Calculated properties

Vanadium (V, which isn't a vacancy) on Zr's site in monoclinic ZrO2 (P21/c) (net spin 1 μB at charge 0 and 2 μB at charge -1) was studied in HISS (remark: the host also self-traps holes; such values missed their lab check), where its emission FWHM at 0 K for hole capture in charge state -1 equals 0.49 eV. The reaction NH3(g) → NH2* + H* (dissociative adsorption; NH2 goes to the Ga atom and H to the N atom) at two bonded surface atoms (bare Ga and bare N) on clean (10-10) surface of GaN strained in-plane by −1.5% (1.28 nm² slab cell) was studied in transition-state theory on rev-vdW-DF2//r2SCAN+rVV10 (remark: r2SCAN+rVV10 missed its lab check on barriers), where its log k (base 10, s⁻¹) referenced to the adsorbed state, T = 700 °C equals 9.3, its log k (base 10, s⁻¹) referenced to the adsorbed state, T = 900 °C equals 10.0 and its log k (base 10, s⁻¹) referenced to the adsorbed state, T = 1100 °C equals 10.5. An ordered monolayer of the carboxylic acid C8H8O2 (R-COOH → RCOO* + H*, R = benzyl, H* on a surface anion) on bare (0001) surface of α-Al2O3 (molecules packed at 3.41 per nm², 2 to a cell) was studied in rev-vdW-DF2 (remark: this kind of calculation missed its lab check; such tilts were far too large), where its mean tilt angle θ of the tails relative to the surface normal equals 75 °. Within DFT-r2SCAN, Zr incorporated on the Hf sublattice paired with Y incorporated on the Hf sublattice in monoclinic HfO2 (charge state -1) is found to have a partial charge q from Bader analysis of one O atom 3.0 Å away from the defect center, the lower in signed value of 2 types there of -1.36 e, a q_Bader(O) for one atom 3.0 Å from the defect center (higher of 2 distinct values at this distance) of -1.30 e, an O Bader charge (one atom, 3.3 Å from the defect center) of -1.37 e, a mean Bader charge per atom for 2 O atoms lying 3.8 Å from the defect center of -1.36 e, an O Bader charge (one atom, 4.1 Å from the defect center) of -1.36 e and a mean Bader charge per atom for 2 O atoms lying 4.2 Å from the defect center of -1.35 e. an antiparallel bilayer of GaSe-type InS on ZrSe2 midway between AbC AccA and AbC BaaB stacking (stacking sequence read from the bottom up, capital letters denote anions, lattice-matched by strain) was studied in rev-vdW-DF2 (remark: not checked against measurements), where its electrostatic potential of the top vacuum region relative to the bottom one equals -25.9 mV. Within PBEsol on HSE06 geometries, interstitial H paired with Ge incorporated on the Al sublattice in wurtzite AlN (charge -1, spin 1/2, about Cs symmetry, nucleus: N with 3 Al at 1.85 to 1.89 Å and 1 Ge at 2.01 Å, 2.01 Å from the atom with the most spin, mean of 2 alike) (remark: this charge is never the stable one) is found to have an isotropic hyperfine parameter A_iso of ¹⁴N of 36.1 MHz, an axial part b of the ¹⁴N hyperfine interaction (A∥ = a_iso + 2b) of 3.94 MHz, a CQ(¹⁴N) of 1.40 MHz and a ∫(ρ↑ − ρ↓) dV over the atom's Voronoi cell of 0.091 electrons. An O atom (bonded to 4 In; 3.92 Å from the defect) at interstitial H (charge -1; as a hydroxyl; nearest metals In at 2.6 Å, In at 2.7 Å, In at 2.7 Å, In at 2.9 Å and In at 3.5 Å) in In2O3 in the amorphous phase was studied in HSE06 on r2SCAN geometries (remark: such values missed their lab check; a learned potential made the glass; it may ionize in a larger cell; metals trap two of the electrons, and in HSE06 such forms are almost never as stable as charge +1; includes a lasting rearrangement of the glass), where its ¹⁷O C_Q equals 3.15 MHz. Si3Ge (P-4m2) with Te on 1.56% of the Ge sites (1.9×10²⁰ cm⁻³) (ordered alloy, periodic array of neutral dopants, at the undoped r2SCAN lattice, no spin-orbit coupling) was studied in LAK on r2SCAN geometries (remark: not checked against measurements; its carriers are neither clearly free nor bound), where its dopant-induced VB edge shift (host-core reference) equals -0.016 eV, its unfolded spectral weight of the valence band maximum equals 98 % and its fraction of the valence band edge state on tellurium equals 0.4 %. Cleavage along the (210) plane of O1 Sr1 (Fm-3m, #225) (stepped cut, 5.16 × 11.54 Å cell) was studied in PBEsol on rescaled r2SCAN geometries (remark: not checked against measurements; may depend on the slab's thickness), where its Griffith work of fracture after relaxation (both fracture surfaces together, lowest-energy structure identified by r2SCAN) equals 1.637 J/m². Cl interstitial in 10:1:1 (In:Ga:Zn) amorphous In-Ga-Zn oxide (site average) was studied in HSE06 (relaxed in HSE06) + transition-state theory with r2SCAN prefactors (remark: a learned potential made the glass; not checked against measurements; a lower hop is often missed; one hop doesn't show how mobile it is), where its log10 of the Cl jump frequency per second via the lowest-barrier path, q = -1, at 100 °C equals -12.0, its log10 of the Cl jump frequency per second via the lowest-barrier path, q = -1, at 250 °C equals -4.7 and its log10 of the Cl jump frequency per second via the lowest-barrier path, q = -1, at 400 °C equals -0.6. Within rev-vdW-DF2, an ordered monolayer of the alcohol C8H18O (R-OH → RO* + ½ H2, R = octyl) on bare Ni(111) (5.5 molecules per nm², 2 per cell) (remark: this kind of calculation missed its lab check) is found to have a d_SAM (top uncoated-surface atom to top adsorbate atom, excl. H) of 10.9 Å. The removal of one surface atom as AgO(g) on O-adsorbed Ag(100) (θ = 24.1 O/nm², initially adsorbate-free surface) (lateral cell area of 1.33 nm²) was studied in r2SCAN+rVV10 (remark: not checked against measurements; a rebuilt layer, which a real surface needn't reach; an upper bound; the slab may be too thin), where its lowest removal energy found among the sites, with any ligands supplied by the surface equals 4.75 eV. C interstitial near the interface of SiO2 on the (0001) and (000-1) faces of 4H-SiC, model 3 (0.6 Å into the amorphous SiO2 from interface 2, the C face, (000-1), of 4H-SiC against SiO2, bonded to 1 C + 1 O at charge +2, bonded to 1 C + 1 H + 2 Si at charge -2) was studied in DFT-HSE06 (remark: one site in one model; one charge is only metastable; includes a wider rearrangement of the stack; the defect moves or rebonds away from this site; this method missed its lab check), where its (-1/-2) charge transition level above the VBM of 4H-SiC equals 3.29 eV, its (-1/-2) level below EC of 4H-SiC equals -0.15 eV, its thermodynamic charge-state transition energy (-1/-2) measured from the valence band top of amorphous SiO2 equals 5.90 eV and its CTL (-1/-2) depth below the a-SiO2 CBM equals 1.57 eV. the reaction Ti(C6H6)2* → Ti(C6H6)* + C6H6* on Si-terminated C54-TiSi2(111) precovered with 1.7 C6H6 per nm² (simulation cell of 1.82 nm² in the surface plane) was studied in optB88-vdW//rev-vdW-DF2 (remark: the same calculation in rev-vdW-DF2 missed its lab check on clean surfaces' barriers; the path may rise further; any barrier to entering the layer is left out; only an estimate, as no saddle converged), where its saddle-point energy with respect to the gaseous reactant equals -0.62 eV. The reaction Si-N + CH3OH → Si-OCH3 + H-N of one molecule with one Si-N bond in Si2N2O glass (at one 1.73 Å bond picked for a low transition state, with the attacked Si bonded to 1 O and 3 N, and the leaving N to 3 Si at angles of 93° and 156° to the bond, at the transition state) was studied in r2SCAN+rVV10 (remark: a learned potential made the glass; the attacked bond doesn't fully break; a higher saddle may lie on the way), where its imag. freq. (rest of host fixed) equals 533 cm^-1, its leaving-group distance d(Si–N_lg) at the attacked Si equals 1.99 Å, its distance between the attacked Si and the O of the molecule equals 1.78 Å, its separation between the incoming molecule's O and the transferred H equals 1.23 Å and its r(leaving N···transferred H) equals 1.23 Å. the gas-phase protonolysis of CpRu(CO)2Et by CH3SH, giving Ru(C2H5)(CH3S)(CO)2 and CpH was studied in ωB97M-V//ωB97X-D3(BJ) (remark: this method missed its lab check on transition metals' reaction enthalpies), where its heat of reaction ΔH at 298 K equals 140.1 kJ mol⁻¹, its reaction Gibbs energy ΔrG at 100 °C and 1 bar equals 134.5 kJ mol⁻¹, its reaction Gibbs energy ΔrG at 200 °C and 1 bar equals 133.0 kJ mol⁻¹, its reaction Gibbs energy ΔrG at 300 °C and 1 bar equals 131.7 kJ mol⁻¹ and its reaction Gibbs energy ΔrG at 400 °C and 1 bar equals 130.4 kJ mol⁻¹. Within r2SCAN ΔSCF on r2SCAN+rVV10 geometries, a Si atom (in H3NSi3; bonded to H and N, and to 3 Pt of the surface; one of 3 alike) of reacted trisilylamine (split into H3NSi3 (on Pt) and 6 × H (on Pt)) on adsorbate-free Pt (111) facet (areal coverage of 0.94 per square nanometer) (remark: its lab check passed, but had no case like this; other products may be lower) is found to have a Si 2p3/2 core-level binding energy (CLBE, Fermi-level reference, aligned to one measured peak) of 100.15 eV. w-ZnS:Cd with Cd at 16.7% of cation sites (no applied stress, one SQS realization with cell contents Zn40Cd8S48) was studied in r2SCAN+rVV10 (remark: not checked against measurements), where its stiffened longitudinal acoustic velocity along c equals 5.73 km s⁻¹. Within r2SCAN+rVV10, the reaction Ge-Se + HF → Ge-F + H-Se of one molecule with one Ge-Se bond in GeSe2 glass (at one typical 2.41 Å bond of the attacked GeSe4 unit, leaving Se shared by 2 Ge with a bond angle of 103°, molecule adjacent prior to reaction) (remark: a learned potential made the glass) is found to have a leaving-group distance d(Ge–Se_lg) at the attacked Ge of 2.41 Å, a distance between the attacked Ge and the F of the molecule of 3.24 Å, a separation between the incoming molecule's F and the transferred H of 0.97 Å and a r(leaving Se···transferred H) of 4.16 Å. gaseous SiCl2(PMe3) (name: dichloro(trimethylphosphine)silicon) was studied in B2GP-PLYP-D3(BJ)//ωB97X-D3(BJ) (remark: not checked against measurements), where its adiabatic electron affinity for forming the anion as weakly bound fragments equals 0.30 eV and its anion VDE (anion is a weakly bound complex of fragments) equals 1.65 eV. W on C's site in C (Fd-3m) (charge -1, 1 unpaired electron, no free-carrier scattering, 1e20 defects/cm³) was studied in HSE06 (partly with r2SCAN force constants) + T-matrix and Boltzmann transport (remark: the same calculation in r2SCAN missed its lab check on dopants that give free carriers; leaves out scattering by the defect's spin or reorientation; rough, as its electronic state depends on the k-points; the force constants are rough), where its κph at 300 K for a 20 nm phonon-boundary scattering length equals 61.2 W m-1 K-1, its κph at 300 K for a 100 nm phonon-boundary scattering length equals 157 W m-1 K-1 and its κph at 300 K for a 1000 nm phonon-boundary scattering length equals 277 W m-1 K-1. Within r2SCAN+rVV10//rev-vdW-DF2, the bond-breaking step CH3CH(CH3)OH* → CH3CH(CH2)OH* + H* on chlorine-precovered ruthenium (0001), 5.9 Cl nm⁻² (simulation cell of 1.02 nm² in the surface plane) (remark: the same calculation in rev-vdW-DF2 missed its lab check on clean surfaces' barriers) is found to have a transition-state energy relative to the adsorbed reactant of 0.75 eV and a coverage-induced shift of the transition-state energy from its clean-surface value, both relative to the gas phase of 0.10 eV. Within r2SCAN+rVV10//rev-vdW-DF2, Al(CH3)2 adsorbed on Al-terminated θ-CuAl2(001) precovered with 2.2 Me-amd per nm² (1.83 nm² cell, Me-amd: N,N'-dimethylacetamidinate) (remark: the same calculation in rev-vdW-DF2 missed its lab check on clean surfaces; the layer has a lower arrangement that the search missed; the clean surface's cell may differ in width) is found to have a change in E_ads with respect to the pristine surface (positive = less strongly bound) of -0.14 eV. Within DFT-r2SCAN, Ta diffusing by the vacancy mechanism in C1 Hf1 (Fm-3m, #225) (substituting for Hf, as a complex with a vacant Hf site) is found to have a Bader charge of Ta in the lowest-energy configuration of 1.87 e, a magnetic moment of the tantalum atom in the minimum-energy configuration of 0 μ_B, a ΔV_rel (ground state) of -0.9 Å3 and a minimum Ta-C distance in the ground state of 2.09 Å.